Calculated properties

According to HSE06, the (001) facet of MgZrSb in I4/mmm (7.4 Å thick film) has a calculated Eg of 0.00 eV. According to PBEsol, Fe₅Pt₃PdNi in P4mm has a heat of formation of -0.12 eV atom⁻¹. At the MACE-MPA-0 (machine-learned potential) level, Ti₂Nb₂CN₃ in P4/mmm shows a heat of formation of -1.19 eV atom⁻¹. At the HSE06+D3(BJ) level, ordered VCl₁.₅Br₁.₅ in P6̄2m shows a maximum local spin moment of 1.913 Bohr magnetons. According to PBEsol, a neutral vacant Se site (site 4 of 5) in Pb₂Se₅ in P1 (35 atoms/cell) has a D(E) averaged from about 0.4 eV below to about 0.4 eV above EF of 0.175 states/eV per atom. According to LDA, a freestanding sheet of GeSbTe₃ in R3̄ (2 ML) has a calculated lowest direct band-gap energy E_dir of 0.744 eV. According to PBEsol, Ti substituting for Y in YIrGa in Pnma (1 in 8) has a substitutional energy of 0.99 eV. At the r²SCAN+rVV10 level, the (001) surface of MgFe4Sn6 in I-42m (9.5 Å film) shows a D(E) averaged from about 0.2 eV below to about 0.2 eV above EF of 0.513 states/eV per atom and a maximum local spin moment of 2.749 Bohr magnetons. According to PBEsol, YScPd₂Ga₂ in P3̄m1 has a D(E) averaged from about 0.2 eV below to about 0.2 eV above EF of 0.555 states/eV per atom. At the HSE06 level, S substituting for P (site 4 of 6) in Ga7P6As in Cm (1 in 12) shows a calculated widest band gap in the vicinity of the Fermi level of 1.958 eV and a calculated energy gap between occupied and unoccupied states of 0.000 eV. According to r²SCAN, Ga substituting for Pb in beta-PbO₂ in P4₂/mnm (1 out of 8) has a substitutional energy of -0.36 eV. According to r²SCAN, the (001) facet of NaReF₆ in Fm3̄m (12.6 Å thick film) has an average nearest-neighbor distance of 1.926 angstrom, an extent of the slab's atomic coordinates along the surface normal of 12.16 angstrom and a minimum atomic pair distance r_min of 1.845 angstrom.